Crystal & Space group & Functional & C$_{33}$ [GPa] & C$_{44}$ [GPa] & C$_{66}$ [GPa] \\
\hline
Na$_{3}$Li(SO$_{4}$)$_{2}$·6H$_{2}$O & R3c, #161 & PBE & 50.5 & 13.0 & 15.0 \\
AlTi$_{4}$N$_{3}$ & P6$_{3}$/mmc, #194 & revPBE+D3 & 408 & 187 & 167 \\
chalcopyrite CuGaTe$_{2}$ & - & RPBE & 61.7 & 30.7 & 31.1 \\
PrRu4P12 & Im-3 & RPBE & 281 & 100 & 100 \\